| Formula | Space group | System | Method | Remark | Result | experiment |
|---|---|---|---|---|---|---|
| cristobalite-type germanium dioxide | P4₁2₁2, tetragonal | (001) surface plane, 9.1 Å film | PBE+D3(BJ) | - | valence band maximum below the vacuum level 8.06 eV | - |
| monoclinic ordered Ga₀.₇₅Al₀.₂₅As₀.₇₅Sb₀.₂₅ | Pm, monoclinic | - | r²SCAN | - | calculated maximum bandgap in the neighbourhood of the Fermi energy 0.208 eV; calculated occupied-unoccupied gap 0.208 eV | - |
| beta-tin nitride | P6₃/m, hexagonal | (0001) surface plane, 6.9 Å film | HSE06@PBE | - | conduction band minimum below the vacuum level 5.20 eV | - |
| trigonal AlGa₃In₂N₆ | P3m1, trigonal | point defect O_N (site 2 of 6), 1 in 18 | r²SCAN | - | lattice parameter a 3.289 angstrom; length of lattice vector c 16.21 angstrom; average distance from the dopant site to its 4 nearest neighbors 2.056 angstrom; per-atom volume change ΔV/V0 0.707 % | - |
| anatase titanium dioxide | - | (110) surface plane, 4.0 Å film | PBEsol+U | - | conduction band minimum below the vacuum level 3.66 eV | TiO2 (anatase, I41/amd): electron affinity 4.1 eV (conduction band minimum relative to vacuum) |
| cubic ZnSrBaTeO₆ | F4̄3m, cubic | - | GGA-PBEsol | doubtful: the cell and its end members may not have kept one structure | energy relative to the composition-weighted average of Ba₂ZnTeO₆ and Sr₂ZnTeO₆ in their Fm3̄m forms 6.428 meV atom⁻¹ | - |
| orthorhombic NiTiGe₂ | Pmn2₁, orthorhombic | - | GGA-PBEsol | - | D(E) averaged from about 0.2 eV below to about 0.2 eV above EF 0.426 states/eV per atom | - |
| zinc-blende GaSb | F-43m | - | GGA-PBEsol | - | lattice parameter a 6.112 angstrom; ρ 5.572 g/cm³; average nearest-neighbour interatomic distance 2.646 angstrom; mean nearest-neighbour (NN) distance of antimony for a coordination number of 4 2.646 angstrom | a = 6.096 Å (zincblende, 298 K), density 5.63 g/cm³ (zincblende, 300 K) |
| CdHgTe2 | Cm | neutral Hg vacancy (site 2 of 3), 36-atom cell, from the pure elements | PET-OMat-S (machine-learned potential) | - | formation energy E_f 1.39 eV | - |
| rhombohedral Ti₃WC₄ | R3̄m, rhombohedral | point defect Mg_Ti (site 2 of 2), 1 in 12 | GGA-PBE | - | substitution energy E_sub 3.81 eV | - |
| orthorhombic ordered NiGe₀.₅Si₀.₅ | Pmm2, orthorhombic | (110) surface plane, 6.9 Å film | MACE-MPA-0 (machine-learned potential) | - | surface energy 0.83 J/m² | - |
| rhombohedral FeNi | R3̄m, rhombohedral | - | GGA-PBEsol | doubtful | D(E) averaged from about 0.2 eV below to about 0.2 eV above EF 0.852 states/eV per atom | - |
| K3AuO | Pm-3m | - | PW91 | - | calculated VBM–CBM gap 0.52 eV | - |
| trigonal Ga₃SbAs₂ | P3m1, trigonal | (112̄0) surface plane, 6.3 Å film | PET-MAD-S 1.6 (machine-learned potential) | - | surface energy 0.63 J/m² | - |
| K5AuSb2 | R-3m | - | GGA-PBE | - | Hill-averaged shear modulus GH 6.19 GPa; VRH Young's modulus 16.52 GPa; elastic constant C11 30.68 GPa; elastic constant C12 14.01 GPa; elastic constant C13 4.18 GPa | - |
| gamma-gallium selenide | R3m, rhombohedral | 2D sheet, 2 layers | DFT-LDA | - | cleavage energy 0.15 J/m² | - |
| tetragonal TlCsIBr₂ | P4/mmm, tetragonal | - | MACE-MPA-0 (machine-learned potential) | - | Debye temperature from elastic constants 102.4 K | - |
| orthorhombic ordered Ta₀.₃₇₅Nb₀.₆₂₅ | Pmmm, orthorhombic | - | r²SCAN | - | ρ 11.60 g/cm³; average nearest-neighbour interatomic distance 2.847 angstrom; lattice parameter a 3.306 angstrom; b-axis lattice constant 4.666 angstrom; length of lattice vector c 9.351 angstrom; mean nearest-neighbour (NN) distance of niobium for a coordination number of 8 2.860 angstrom | - |
| orthorhombic ordered Na₀.₅Li₀.₅TaO₃ | Cmmm, orthorhombic | - | DFT-LDA | - | E_form -2.97 eV atom⁻¹ | - |
| tetragonal NbSiAs | P4/nmm, tetragonal | (100) surface plane, 5.2 Å film | GGA-PBEsol | - | electron work function 4.59 eV | - |
| orthorhombic NbTa₂Si₆ | C222, orthorhombic | (001) surface plane, 13.1 Å film | GGA-PBEsol | - | surface energy 2.65 J/m² | - |
| monoclinic Fe₆SSe₅ | Pm, monoclinic | - | rev-vdW-DF2 | - | calculated VBM–CBM gap 0.00 eV | - |
| L12 scandium trialuminide | - | (111) surface plane, 14.1 Å film | GGA-PBE | - | D(E) averaged from about 0.2 eV below to about 0.2 eV above EF 0.401 states/eV per atom | - |
| tetragonal MoTiN | I4̄m2, tetragonal | (100) surface plane, 8.4 Å film | GGA-PBEsol | - | electron work function 3.80 eV | - |
| trigonal WTaSSe₃ | P3m1, trigonal | - | r²SCAN | doubtful | D(E) averaged from about 0.4 eV below to about 0.4 eV above EF 0.361 states/eV per atom | - |
| triclinic Al₅Ga₂As₇ | P1, triclinic | point defect Mg_Ga, 1 in 4 | PET-OMat-S (machine-learned potential) | - | substitution energy E_sub 0.19 eV | - |
| hexagonal MnNbGe | P6̄2m, hexagonal | (101̄0) surface plane, 5.5 Å film | GGA-PBE | - | net spin moment 0.50 μB/atom | - |
| orthorhombic NiPtCoFe | Pmm2, orthorhombic | (110) surface plane, 6.3 Å film | GGA-PBEsol | - | net spin moment 1.44 μB/atom | - |
| monoclinic Al₃GaIn₂As₆ | C2/m, monoclinic | (100) surface plane, 20.4 Å film | r²SCAN | - | D(E) averaged from about 0.2 eV below to about 0.2 eV above EF 0.298 states/eV per atom | - |
| trigonal Al₅GaSb₆ | P3m1, trigonal | neutral point defect Sbᵢ, 36-atom cell, from the pure elements | GGA-PBE | - | formation energy E_f 2.90 eV | - |
| orthorhombic tin monosulfide | Pnma, orthorhombic | (010) surface plane, 6.0 Å film | GGA-PBEsol | - | valence band maximum below the vacuum level 4.94 eV | SnS (Pnma): ionisation energy 4.71 eV (single crystal, 300 K, XPS) |
| orthorhombic lithium thiogallate | Pmn2₁, orthorhombic | (100) surface plane, 9.5 Å film | DFT-LDA | doubtful: it includes the strain energy of another functional's geometry | surface energy 0.54 J/m² | - |